Simulation summary

| Crystal | System | Functional | Remark | Reaction energy (each species adsorbed separately) [eV] |
|---|---|---|---|---|
| the reaction CH3CNC* → CH3C* + CN* on Ni-terminated δ-Ni2Si(100) (axes b < a < c) | - | r2SCAN+rVV10//rev-vdW-DF2 | not checked against measurements | -0.53 |
| C6* (chain) → CCCCC* + C* on Mo(321) | chain-C6: a chain of bare carbon atoms | RPBE//rev-vdW-DF2 | not checked against measurements | -0.31 |